Calculated properties

Task: estimate the hybrid DFT (HSE06) result for Ti2ZnGa3 (space group P2/m).
Answer: computed E_g 0.00 eV

Task: estimate the rVV10 result for a (11-20)-oriented CaGeSeO6 surface (space group P312, No. 149) (film thickness 7.3 Å).
Answer: computed E_g 2.20 eV

Task: estimate the DFT (r2SCAN) result for a (111)-oriented Cs2PoAt6 surface (space group Fm-3m, No. 225) (film thickness 6.9 Å).
Answer: computed E_g 1.64 eV

Task: estimate the hybrid DFT (HSE06) result for the (100) surface of Y3GeC (space group Cmcm) (3.7 Å film).
Answer: computed E_g 0.00 eV

Task: estimate the vdW-DF3-opt2 result for a (010)-oriented double perovskite Ca2AlNbO6 surface (film thickness 10.8 Å).
Answer: computed E_g 2.98 eV

Q: What does hybrid DFT (HSE06) give for La2AgAu (space group Pmn21, No. 31)?
A: The computed E_g is 0.00 eV.

Q: What does PBEsol+DMFT give for a freestanding sheet of VTe3 (space group P21/m, No. 11) (thickness 1 layer)?
A: The computed E_g is 0.00 eV.

Q: What does PBEsol+DMFT give for a (100)-oriented Fe7Si surface (space group I4/mmm, No. 139) (film thickness 3.9 Å)?
A: The computed E_g is 0.00 eV.

Q: What does DFT (PBEsol) give for a (110)-oriented MoRuAl surface (space group I4mm, No. 107) (film thickness 8.3 Å)?
A: The computed E_g is 0.00 eV.

Task: estimate the HSE06@PBE result for a (001)-oriented monoclinic aluminum niobate surface (space group C2/m, No. 12) (film thickness 18.5 Å).
Answer: computed E_g 5.27 eV

Task: estimate the vdW-DF-cx result for a film with its surfaces parallel to the (110) planes of lanthanum aluminum germanide (t ≈ 8 Å, outermost Al atoms replaced with In).
Answer: computed E_g 0.00 eV

Q: What does DFT (r2SCAN) give for a (001)-oriented Sr4Ag surface (space group I4/m, No. 87) (film thickness 4.0 Å)?
A: The computed E_g is 0.00 eV.

Q: What does HISS+SOC give for a (010)-oriented ordered Cd0.25Zn0.75Te surface (space group Cm, No. 8) (film thickness 4.4 Å)?
A: The computed E_g is 3.26 eV.

Task: estimate the DFT (LDA) result for Ag4SiCO6 (space group Pm, No. 6).
Answer: computed E_g 0.00 eV

Q: What does HSE12s give for the (11-20) surface of PdNi2InSb (space group P3m1) (8.4 Å film)?
A: The computed E_g is 0.00 eV.

Task: estimate the r2SCAN+rVV10 result for CuRu4Ni3 (space group P2/m).
Answer: computed E_g 0.00 eV